Simulation summary

DFT-r2SCAN run on YRhP (space group Pnma) finished: charge-current spin polarization Pj (majority spin positive) = 0.0 %
r²SCAN+rVV10 run on lanthanum monohydride (space group P42/mmc) finished: charge-current spin polarization Pj (majority spin positive) = 0.0 %, RMS Fermi velocity vF,rms = 4.34 10⁵ m/s, smallest principal value of the plasma frequency tensor = 3.54 eV, ρλ figure of merit = 15.8 10⁻¹⁶ Ω m², ρ0λ along the optimal transport axis = 14.8 10⁻¹⁶ Ω m², worst-axis ρλ product = 18.0 10⁻¹⁶ Ω m²
DFT-r2SCAN run on ScZr3In2N2 (space group P3m1) finished: charge-current spin polarization Pj (majority spin positive) = 0.0 %, smallest principal value of the plasma frequency tensor = 1.68 eV, max. eigenvalue of the ωp tensor = 3.24 eV, ρλ figure of merit = 25.8 10⁻¹⁶ Ω m², ρ0λ along the optimal transport axis = 20.4 10⁻¹⁶ Ω m², worst-axis ρλ product = 53.8 10⁻¹⁶ Ω m²
DFT-r2SCAN run on TaReC2 (space group P-6m2) finished: charge-current spin polarization Pj (majority spin positive) = 0.0 %, smallest principal value of the plasma frequency tensor = 1.72 eV, max. eigenvalue of the ωp tensor = 1.90 eV, ρλ figure of merit = 63.6 10⁻¹⁶ Ω m², ρ0λ along the optimal transport axis = 62.2 10⁻¹⁶ Ω m², worst-axis ρλ product = 64.3 10⁻¹⁶ Ω m²
DFT-r2SCAN run on Sr2OsN3 (space group Imm2) finished: charge-current spin polarization Pj (majority spin positive) = 0.0 %, smallest principal value of the plasma frequency tensor = 0.19 eV, highest plasma energy ħω_p calculated with r2SCAN = 5.33 eV, ρλ figure of merit = 47.1 10⁻¹⁶ Ω m², ρ0λ along the optimal transport axis = 16.1 10⁻¹⁶ Ω m², RMS Fermi velocity vF,rms = 9.37 10⁵ m/s
r²SCAN+rVV10 run on Cs3Tl5 (space group C2/c) finished: charge-current spin polarization Pj (majority spin positive) = 0.0 %, RMS Fermi velocity vF,rms = 2.92 10⁵ m/s, smallest principal value of the plasma frequency tensor = 0.62 eV, ρλ figure of merit = 107.9 10⁻¹⁶ Ω m², ρ0λ along the optimal transport axis = 48.9 10⁻¹⁶ Ω m², worst-axis ρλ product = 273.7 10⁻¹⁶ Ω m²
DFT-r2SCAN run on NbRh2B2 (space group Cc) finished: charge-current spin polarization Pj (majority spin positive) = 0.0 %, smallest principal value of the plasma frequency tensor = 1.52 eV, max. eigenvalue of the ωp tensor = 2.64 eV, ρλ figure of merit = 27.9 10⁻¹⁶ Ω m², ρ0λ along the optimal transport axis = 18.8 10⁻¹⁶ Ω m², worst-axis ρλ product = 44.6 10⁻¹⁶ Ω m²
r²SCAN+D4 run on Ta2BSe2 (space group P-3m1) finished: charge-current spin polarization Pj (majority spin positive) = 0.0 %, RMS Fermi velocity vF,rms = 5.92 10⁵ m/s, smallest principal value of the plasma frequency tensor = 0.84 eV, max. eigenvalue of the ωp tensor = 4.68 eV, ρλ figure of merit = 20.1 10⁻¹⁶ Ω m², ρ0λ along the optimal transport axis = 13.6 10⁻¹⁶ Ω m²
r²SCAN+rVV10 run on Y3RuI3 (space group P21/m) finished: charge-current spin polarization Pj (majority spin positive) = 0.0 %, RMS Fermi velocity vF,rms = 1.81 10⁵ m/s, smallest principal value of the plasma frequency tensor = 0.38 eV, ρλ figure of merit = 141.8 10⁻¹⁶ Ω m², ρ0λ along the optimal transport axis = 63.0 10⁻¹⁶ Ω m², worst-axis ρλ product = 456.3 10⁻¹⁶ Ω m²
DFT-r2SCAN run on Ba6AuInN2 (space group Amm2) finished: charge-current spin polarization Pj (majority spin positive) = 0.0 %, smallest principal value of the plasma frequency tensor = 1.29 eV, max. eigenvalue of the ωp tensor = 2.52 eV, ρλ figure of merit = 40.6 10⁻¹⁶ Ω m², ρ0λ along the optimal transport axis = 23.8 10⁻¹⁶ Ω m², worst-axis ρλ product = 70.0 10⁻¹⁶ Ω m²
DFT-r2SCAN run on AuTh2N2 (space group I4/mmm) finished: charge-current spin polarization Pj (majority spin positive) = 0.0 %
DFT-r2SCAN run on Nb5V4S (space group Amm2) finished: charge-current spin polarization Pj (majority spin positive) = 0.0 %, smallest principal value of the plasma frequency tensor = 1.17 eV, max. eigenvalue of the ωp tensor = 4.43 eV, ρλ figure of merit = 11.4 10⁻¹⁶ Ω m², resistivity–mean free path product along the most favorable axis = 7.3 10⁻¹⁶ Ω m², worst-axis ρλ product = 72.9 10⁻¹⁶ Ω m²
DFT-r2SCAN run on Y2RuGe2 (space group C2/m) finished: charge-current spin polarization Pj (majority spin positive) = 27 %, smallest principal value of the plasma frequency tensor = 1.65 eV, max. eigenvalue of the ωp tensor = 2.25 eV, ρλ figure of merit = 35.0 10⁻¹⁶ Ω m², ρ0λ along the optimal transport axis = 26.8 10⁻¹⁶ Ω m², worst-axis ρλ product = 48.6 10⁻¹⁶ Ω m²
r²SCAN+rVV10 run on Sr4Ga3GeN2 (space group Pm) finished: charge-current spin polarization Pj (majority spin positive) = 0.0 %, RMS Fermi velocity vF,rms = 3.43 10⁵ m/s, smallest principal value of the plasma frequency tensor = 0.45 eV, ρλ figure of merit = 36.2 10⁻¹⁶ Ω m², ρ0λ along the optimal transport axis = 14.1 10⁻¹⁶ Ω m², worst-axis ρλ product = 414.8 10⁻¹⁶ Ω m²
DFT-r2SCAN run on Y4RuGa (space group P21/m) finished: charge-current spin polarization Pj (majority spin positive) = 0.0 %, smallest principal value of the plasma frequency tensor = 1.50 eV, max. eigenvalue of the ωp tensor = 2.41 eV, ρλ figure of merit = 31.4 10⁻¹⁶ Ω m², ρ0λ along the optimal transport axis = 22.3 10⁻¹⁶ Ω m², worst-axis ρλ product = 53.2 10⁻¹⁶ Ω m²
r²SCAN+rVV10 run on Sc2ZrReC4 (space group Immm) finished: charge-current spin polarization Pj (majority spin positive) = 0.0 %, RMS Fermi velocity vF,rms = 4.69 10⁵ m/s, smallest principal value of the plasma frequency tensor = 2.02 eV, ρλ figure of merit = 17.8 10⁻¹⁶ Ω m², ρ0λ along the optimal transport axis = 9.3 10⁻¹⁶ Ω m², worst-axis ρλ product = 45.0 10⁻¹⁶ Ω m²